First-principles data

crystal & case & theory & result \\
\hline
gas-phase conversion of MoOCl3I to MoOCl2I2 via protonolysis by HI with release of HCl & - & ωB97X-D3(BJ) & first reactant's reacting Mo–Cl bond length 2.27 Å; Mo-Cl Mayer BO (reacting bond, reactant 1) 1.07; Hirshfeld charge of Mo in the first reactant 0.76 e; d(H–I) of the reacting bond in the second reactant 1.61 Å; H–I Mayer bond order in the second reactant (reacting bond) 0.99 \\
ligand-exchange pathway from MoO2F2 + SiCl4 to MoO2ClF + SiCl3F in the gas phase & - & ωB97X-D3(BJ) & r(Mo–Cl) for the bond formed in the first product 2.24 Å; Mayer bond order of the new Mo-Cl bond in the first product 0.99; Hirshfeld partial charge on the Mo atom of the first product 0.99 e; Si-F distance (new bond, second product) 1.58 Å; MBO(Si–F) for the new bond in the second product 1.18; Hirshfeld charge of the silicon atom in the second product 0.42 e \\
ligand-exchange pathway from Mo(CH2CHCH2)4 + SiH2Cl2 to Mo(CH2CHCH2)3Cl + SiH2ClCH2CHCH2 in the gas phase & - & ωB97X-D3(BJ) & r(Mo–Cl) for the bond formed in the first product 2.39 Å; Mayer bond order of the new Mo-Cl bond in the first product 0.99; Hirshfeld partial charge on the Mo atom of the first product 0.54 e; Si-C distance (new bond, second product) 1.87 Å; MBO(Si–C) for the new bond in the second product 1.05; Hirshfeld charge of the silicon atom in the second product 0.34 e \\
product complex for the gas-phase ligand-exchange reaction MoO(CH3)3Cl + Al(CH3)3 → MoO(CH3)4 + Al(CH3)2Cl & spin multiplicity 1 & ωB97X-V & Mo-Cl bond length (bond that breaks during the reaction) 2.79 Å; Mayer bond order of the Mo–Cl bond broken in the reaction 0.47; Al-C bond length (bond that breaks during the reaction) 4.67 Å; Mayer bond order of the Al–C bond broken in the reaction 0.00; molybdenum–carbon distance for the bond that the reaction forms 2.16 Å; MBO(Mo–C) for the bond formed during the reaction 1.07 \\